Computed values

1. monoclinic GaAlB2N4 in Pm: SevenNet-0 (machine-learned potential) Voigt–Reuss–Hill shear modulus 138.1 GPa, Hill-averaged Young's modulus 351.4 GPa, polycrystalline Poisson's ratio ν (Hill average) 0.272, HV (empirical estimate) 20.86 GPa, longitudinal acoustic velocity (polycrystalline average) 10.11 km/s, transverse acoustic velocity vT in polycrystalline form 5.658 km/s
2. monoclinic K3RbCu2Sb2 in Pm: MACE-MPA-0 (machine-learned potential) Voigt–Reuss–Hill shear modulus 8.90 GPa, Hill-averaged Young's modulus 23.29 GPa, polycrystalline Poisson's ratio ν (Hill average) 0.309, longitudinal acoustic velocity (polycrystalline average) 3.026 km/s, transverse acoustic velocity vT in polycrystalline form 1.593 km/s, elastic Debye temperature θD 163.8 K
3. BVO4 in I41/amd: PET-MAD-S 1.6 (machine-learned potential) Voigt–Reuss–Hill shear modulus 157.9 GPa, Hill-averaged Young's modulus 393.5 GPa, elastic stiffness c11 450.6 GPa, elastic stiffness c12 75.18 GPa, elastic stiffness c13 186.4 GPa, elastic stiffness c33 589.2 GPa
4. rhombohedral Zn2HfSnO6 in R3: GGA-PBEsol Voigt–Reuss–Hill shear modulus 43.99 GPa, Hill-averaged Young's modulus 121.3 GPa, maximum phonon frequency at Γ (simulation cell) 643.9 cm-1, mixing energy relative to ZnSnO3 and ZnHfO3 in the R-3 structure 22.01 meV/atom, polycrystalline Poisson's ratio ν (Hill average) 0.378, longitudinal acoustic velocity (polycrystalline average) 5.434 km/s